Simulation summary

Within r2SCAN+U, HgMnTeO6 [P312] is found to have an average volume per atom of 12.3 Å³ per atom.